Calculated properties

compound & case & functional & remark & result \\
\hline
isolated slab with 5 metal-atom layers built from bulk ferroelectric Pca21 HfO₂ in the (111) orientation & P ∥ c, F⁻(ads) on the P+ face and substitutional F_O on the P− face, 2 of each per 45 Å² cell & one-shot HSE06 on r²SCAN+rVV10 orbitals and geometries & this method missed its lab check; the k-mesh can miss a band edge & ionisation energy (from the bulk band edge, polarization's positive face) 7.28 eV; ionisation energy (from the bulk band edge, polarization's negative face) 7.23 eV \\
isolated slab with 8 metal-atom layers built from bulk ferroelectric Pca21 ZrO₂ in the (001) orientation & P ∥ c, F⁻(ads) on the P+ face and substitutional F_O on the P− face, 1 of each per 27 Å² cell & r²SCAN+rVV10 & not checked against measurements; the k-mesh can miss a band edge & ionisation energy (polarization's positive face) 6.37 eV; ionisation energy (polarization's negative face) 7.30 eV; electron affinity (polarization's positive face) 2.70 eV; electron affinity (polarization's negative face) 3.63 eV; calculated band gap (counting any surface states) 3.67 eV \\
t-Hf₀.₅Zr₀.₅O₂ (001) slab in vacuum (P42/nmc, 6 cation layers) & indexed with a = 3.6 Å, b = 3.6 Å, c = 5.2 Å, alternating Hf/Zr layers, coverage of 2 H₂O per 26 Å² surface cell on each side & r²SCAN+rVV10 & not checked against measurements; it may have no barrier to the lower form; sensitive to the arrangement of H; only metastable; the k-mesh can miss a band edge & ionisation energy (mean of both faces) 6.52 eV; electron affinity (mean of both faces) 1.79 eV; calculated band gap (counting any surface states) 4.73 eV \\